DFT results

Task: estimate the r²SCAN+D4 result for Br2ClK3 [P-3m1, No. 164] (pressure: 2 GPa).
Answer: volume 31.0 Å³/atom